When the (111) facet of cubic Ti6In2N in Fm-3m (14.3 Å thick) is calculated with HSE06, the computed bandgap is 0.00 eV.
When the (001) facet of monoclinic Ca2BiF in P2_1/c (13.8 Å thick) is calculated with HSE06, the computed bandgap is 1.53 eV.